DFT results

r²SCAN run on ZnTi₆C [R3̄, rhombohedral] finished: formation energy = -0.3 eV per atom
r²SCAN run on Ga₃Ti₁₀As₃ [P6̄2m, hexagonal] finished: formation energy = -0.8 eV per atom